Calculated properties

## Ni at the coincidence interface of Cu(111) with Si-terminated 3C-SiC(111), one solute atom per 0.72 nm², matched at 13:9 surface cells, rotated by 13.9°, SiC strained by -1.4% and -1.4%
DFT (PBEsol) results
remark: the same calculation in r2SCAN missed its lab check; an idealized interface, with no sites tried inside the SiC; the conductor would break within itself first
solute-induced change in the work of separation per solute atom in the Rice-Wang model, solute on the Cu side after fracture (negative = embrittling): 0.22 eV